First-principles data

When aqueous-phase [Hf(C4H5NO4)(OH)2(H2O)3] (dodecahedral, singlet, ligand bound by 1 amine N and 2 carboxyl O; ligand, in any protonation state: iminodiacetate) is calculated with ωB97M-V/SMD//B3LYP-D4 with 12 explicit outer waters, the total intrinsic atomic orbital charge on the outer waters is -0.04 e.
When aqueous Si(C6H5)(OH)2-OSiH3 (before any attack on the bond shown by the dash) is calculated with ωB97M-V/SMD//B3LYP-D4, the Si-O Wiberg bond order (bond to the leaving group) is 0.72, the intrinsic atomic orbital charge on the central Si is 1.84 e, the intrinsic atomic orbital charge on the leaving O is -1.02 e, the HOMO energy is -9.468 eV and the LUMO energy (may be a diffuse state) is 0.739 eV.